[r2SCAN+rVV10 with HSE06 band edges] interface between Al (001) and wurtzite-type ZnO (10−10): n-SBH = -0.38 eV [measured: Al on ZnO: Schottky barrier for electrons = 0 eV (single crystal, nonpolar face, vacuum-cleaved)]
[r2SCAN+rVV10] I4/mmm Ca4Sb2O(001) on Ia-3 Lu2O3(100): separation work = 1.65 J/m^2, minimum distance across the interface d_min = 2.18 Å, potential step due to the interface dipole = 1.86 eV
[HSE06+SOC] GaSb/In0.5625Ga0.4375As0.5625Sb0.4375 heterojunction, coherently strained to (110)-oriented GaSb: CBM of In0.5625Ga0.4375As0.5625Sb0.4375 relative to GaSb = -0.632 eV, VBM of GaSb relative to In0.5625Ga0.4375As0.5625Sb0.4375 = 0.262 eV, theoretical band gap of GaSb = 0.593 eV, theoretical band gap of In0.5625Ga0.4375As0.5625Sb0.4375 = 0.223 eV
[r2SCAN+rVV10] LaRh (010) [Cmcm]/HoHg (100) [Pm-3m] stack: separation work = 2.09 J/m^2, minimum distance across the interface d_min = 2.78 Å, Φ(LaRh) − Φ(HoHg) = -0.58 eV
[r2SCAN+rVV10 with HSE06 band edges] Y2MoO6 (010) [C2/c]/GaN (110) [F-43m] stack: VBM of Y2MoO6 relative to GaN = -1.78 eV, CBM of Y2MoO6 relative to GaN = -1.45 eV
[r2SCAN+rVV10 with HSE06 band edges] Ta2C (10-10) [P-3m1]/RuSi (100) [P213] contact (remark: this method failed a lab check: a barrier's change between two metals on one substrate): n-SBH = 0.43 eV, p-SBH = 0.27 eV
[r2SCAN+rVV10 with HSE06 band edges] GaPO4 (10-12) [P3121]/La2SiO5 (010) [P21/c] stack: VBM of GaPO4 relative to La2SiO5 = -2.20 eV, CBM of GaPO4 relative to La2SiO5 = -1.73 eV
[HSE06] H_i at the CoSi2(110)/Si(110) interface, 1.59×10¹⁴ per cm² (remark: the contact is strongly strained; an idealized interface; the same calculation in r2SCAN failed its lab check): solute segregation energy ΔE_seg referenced to a bulk-like site in Si = -1.86 eV, impurity segregation energy (interface minus bulk CoSi2) = -0.78 eV, E(impurity in CoSi2) − E(impurity in Si) = -1.08 eV
[a dielectric-dependent hybrid+SOC] PbSnxTi1−xO3 (x = 0.75)/SrZrxSn1−xO3 (x = 0.25) heterojunction, coherently strained to (001)-oriented PrScO3 (remark: this method failed a lab check: barrier for electrons): CBM of SrZr0.25Sn0.75O3 relative to PbSn0.75Ti0.25O3 = 0.859 eV
[r2SCAN+rVV10] Fd-3m LaPt2(110) on Fd-3m MgAl2O4(110): minimum distance across the interface d_min = 2.23 Å, potential step due to the interface dipole = -0.29 eV
[r2SCAN+rVV10] ScGe2 (010) [Cmcm]/KNdS2 (10-14) [R-3m] stack: minimum distance across the interface d_min = 2.34 Å, potential step due to the interface dipole = 1.74 eV
[r2SCAN+rVV10] interface between Sb (0001) and Si-terminated caesium chloride-type RuSi (111): ideal work of separation (W_sep) = 0.70 J/m^2, contact angle = 0 degrees, interlayer distance at the interface = 2.30 Å
[r2SCAN+rVV10] interface between Fe (110) and N-terminated TaN (11−21) (ε-TaN type): ideal work of separation (W_sep) = 3.38 J/m^2, Wad (capped at 2γ_metal) = 3.38 J/m^2, contact angle = 79 degrees, interlayer distance at the interface = 1.43 Å
[r2SCAN+rVV10] ZrO2 (111) [Fm-3m] (distorted by relaxation)/Rh (111) [Fm-3m] stack (remark: this method missed its lab check): out-of-plane static dielectric constant of the film material (bulk value) = 37.8, optical permittivity ε_opt of the film material (bulk crystal, along the film normal) = 5.33
[r2SCAN] crystalline Ti3HfN4 on amorphous HfO2 with 7 O/nm² between them (remark: a learned potential made the glass): Φm,vac (separated metal slab) = 5.957 eV
[r2SCAN with HSE06 band edges] crystalline Ti3NbC4 on amorphous Al2O3 (remark: a learned potential made the glass; doubtful): p-SBH = 3.875 eV
[r2SCAN+rVV10] TaSb2 (10-1) [C2/m]/ZrO2 (111) [Fm-3m] stack (remark: this method failed a lab check: work of separation): separation work = 0.31 J/m^2
[r2SCAN+rVV10] CaGeN2 (001) [I-42d]/BaO (100) [Fm-3m] stack: separation work = 1.68 J/m^2, minimum distance across the interface d_min = 1.90 Å, potential step due to the interface dipole = 2.22 eV
[r2SCAN] film of Ba0.6Ta0.4O1.6 on monolayer MoSe2 (remark: a learned potential made the glass; this method failed its lab check): density of the dielectric = 5.960 g cm⁻³, optical permittivity of the dielectric = 3.233
[r2SCAN+rVV10] interface between Cu (001) and B-type pentoxide-type Nb2O5 (100): interlayer distance at the interface = 1.73 Å
[r2SCAN+rVV10 with HSE06 band edges] monolayer PtSe2 on a Cu (111) electrode (remark: this method failed a lab check: a barrier's change between two contacts, against spectra): n-SBH = 0.908 eV, p-SBH = 0.833 eV
[r2SCAN+rVV10 with HSE06 band edges] HfO2 (100) [Pca21]/BAs (110) [F-43m] stack: VBM of HfO2 relative to BAs = -3.81 eV, CBM of HfO2 relative to BAs = 0.48 eV
[HSE06+SOC] GaN/In0.125Al0.625Ga0.25N heterojunction, coherently strained to (0001)-oriented Al0.25Ga0.75N (remark: this method failed a lab check: barrier for holes): VBM of GaN relative to In0.125Al0.625Ga0.25N = 0.263 eV
[r2SCAN+rVV10 with HSE06 band edges] vertical SnS/GaTe heterostructure of monolayers: CBM of SnS relative to GaTe = 0.593 eV